NO adsorbed on Mo(110) (surface cell area 1.12 nm²) was studied in rev-vdW-DF2 (remark: lies above a mixture of thinner and denser layers in rev-vdW-DF2), where its integral adsorption energy per adsorbate at 16.0 nm⁻² (negative if bound) equals -2.35 eV. Within optB88-vdW//rev-vdW-DF2, a cod adlayer on Rh(111) (1.57 nm² cell, cod: 1,5-cyclooctadiene) (remark: not checked against measurements; the surface itself rearranges; at best metastable in rev-vdW-DF2; a forced packing, past saturation) is found to have an integral adsorption energy per adsorbate at 5.1 nm⁻² (negative if bound) of 1.40 eV. a cod adlayer on Ru(0001) (1.59 nm² cell, cod: 1,5-cyclooctadiene) was studied in rev-vdW-DF2 (remark: not checked against measurements), where its integral adsorption energy per adsorbate at 0.6 nm⁻² (negative if bound) equals -2.42 eV, its integral adsorption energy per adsorbate at 1.3 nm⁻² (negative if bound) equals -2.27 eV, its integral adsorption energy per adsorbate at 1.9 nm⁻² (negative if bound) equals -2.17 eV and its integral adsorption energy per adsorbate at 3.1 nm⁻² (negative if bound) equals -1.67 eV. Within optB88-vdW//rev-vdW-DF2, CH3 adsorbed on Ir(111) (surface cell area 1.03 nm²) is found to have an integral adsorption energy per adsorbate at 10.7 nm⁻² (negative if bound) of -1.68 eV.